compound	symmetry	case	theory	fault energy per unit area [mJ/m²]
Be1 Te1	F-43m	ISF lying in the (111) plane	LDA on r2SCAN geometries	16.8